crystal	space group	case	method	remark	surface formation energy [J/m²]
gallium aluminum phosphide GaAlP2	P-4m2	(2 1 0) slab	r²SCAN+rVV10	-	1.4
Cd4S3Se(1 0 0) slab	Pmn21	-	r²SCAN+rVV10	-	0.5
Sr-Ir-Zn compound Sr4IrZn3	Pm	(1 0 -1) slab	r²SCAN	-	0.6
InGa7Sb8	F-43m	(311) surface	r²SCAN+rVV10	-	0.7
calcium bismuth oxide Ca3Bi2O	Pbam	(0 1 1) slab	r²SCAN	-	0.6
SrLaNi8B2	P6/mmm	(11-20) surface, no spin	r²SCAN	-	1.9
AsCdPSi(1 1 0) slab	I212121	-	r²SCAN+rVV10	-	0.8
I3O9Tl2(0 1 1) slab	P-1	-	r²SCAN	-	0.3
zinc sulfide (ZnS)	P63mc	(11-22) slab	r²SCAN	-	0.6
strontium (Sr)	Fm-3m	(1 1 0) slab	vdW-DF3-opt2	-	0.5
magnesium zirconium nitride Mg4ZrN4	P-1	(1 1 0) slab	r²SCAN	may be polar	1.5
N2SbSc3(10-12) slab	P63/mmc	-	r²SCAN+rVV10	-	1.4
AgBiOS(1 1 1) slab	P4/nmm	-	r²SCAN+rVV10	-	0.8
yttrium zirconium germanide Y2Zr3Ge4	P21/c	(0 0 1) slab	r²SCAN+rVV10	-	1.8
Au2Cd3	R-3m	(01-15) surface	r²SCAN	-	0.7
manganese zinc nitride Mn7ZnN2	P4/mmm	(1 0 0) slab	r²SCAN	-	1.4
Ta-Ni compound Ta3Ni2	I4/mmm	(1 0 5) slab, no spin	r²SCAN	-	2.6
distrontium iridium tetroxide (Sr2IrO4)	Pbam	(1 1 1) slab	r²SCAN	-	1.0
rock-salt LuBi	Fm-3m	(100) surface	r²SCAN	-	0.6
tantalum vanadium silicide Ta2V3Si	P63/mmc	(20-21) slab	r²SCAN	-	2.8
Mn-Fe-Rh compound Mn3Fe9Rh	P1	(0 1 -3) slab	r²SCAN	-	2.4
Sc-Zr-Ga compound ScZr2Ga2	P4/mbm	(1 0 0) slab	r²SCAN	-	1.7
PbBi11F36	C2	(011) surface	r²SCAN	-	0.5
lanthanum gadolinium oxide La2GdO3	P-3m1	(10-11) slab	r²SCAN	-	1.0